{"compound": "a-InGaZnO4 (low density, 4.75 g/cc)", "system": "O atom (bonded to 1 In, 2 Ga and 1 Zn at 1.89 to 2.27 Å), defect-free, quenched sample 3", "method": "r²SCAN", "remark": "such values missed their lab check; a learned potential made the glass", "¹⁷O QCC (C_Q) [MHz]": -3.28, "asymmetry η_Q of the quadrupole coupling tensor": 0.88}